{"formula": "bare Ru(0001) slab", "case": "surface Ru atom (bonded to H and 9 Ru, and to C of the adsorbate; 0.1 Å above the adsorbate-free surface's top heavy atom) beside intact adsorbed HfCp2Cl2, coverage 0.99 per nm²", "xc": "PBEsol ΔSCF on r2SCAN+rVV10 geometries", "remark": "its lab check passed, but had no case like this; at best metastable, as a reacted form is lower", "Ru 3d5/2 binding energy (referenced to the Fermi level, calibrated to one measured line) [eV]": 279.78, "Ru 3d5/2 core-level shift with respect to the substrate line [eV]": -0.21}